Calculations on rhombohedral ordered In0.2Al0.8P0.2As0.8 [R3m] with PET-OMat-S+D3(BJ) (machine-learned potential) yield a bulk modulus K of 71 GPa.
With PBEsol, we obtain for Ti3VC2Si2 [P3m1] a bulk modulus K of 187 GPa.
With PET-MAD-S 1.6 (machine-learned potential), we obtain for tetragonal Hf3NbRh2 [P4/mmm] a bulk modulus K of 142 GPa.
Calculations on RuAgZn2 [P4/mmm] with PBEsol yield a bulk modulus K of 167 GPa.
Calculations on ScPtBi [F-43m] with PET-OMAD-S (machine-learned potential) yield a bulk modulus K of 104 GPa.
Calculations on orthorhombic LuGa2N3 [Imm2] with PBEsol yield a bulk modulus K of 160 GPa.
Calculations on monoclinic Cu3ScIn2O6 [C2/m] with r2SCAN yield a bulk modulus K of 141 GPa.
Calculations on rhombohedral LaPd2Au [R-3m] with PET-OMAD-S (machine-learned potential) yield a bulk modulus K of 72 GPa.
With AFQMC, we obtain for rock-salt barium oxide [Fm-3m] a bulk modulus K of 79 GPa. In experiments on BaO (Fm-3m), the bulk modulus is 74.06 GPa (298 K, isothermal).
With PBEsol, we obtain for orthorhombic Ta5Rh [Cmmm] a bulk modulus K of 226 GPa.
Calculations on Ba2P [I4/mmm] with HSE06 yield a bulk modulus K of 27 GPa.
Calculations on tetragonal RuNiRh [I4mm] with PBEsol yield a bulk modulus K of 281 GPa.
With PBEsol, we obtain for tetragonal LaHf2Ga2 [I4/mmm] a bulk modulus K of 88 GPa.
Calculations on triclinic ordered RbSbS0.5Te1.5 [P1] with PBEsol yield a bulk modulus K of 12 GPa.
With PBEsol, we obtain for Gd3RbK2S6 [C2/m] a bulk modulus K of 45 GPa.
Calculations on Au2SbTe [P-6m2] with MACE-MPA-0 (machine-learned potential) yield a bulk modulus K of 89 GPa.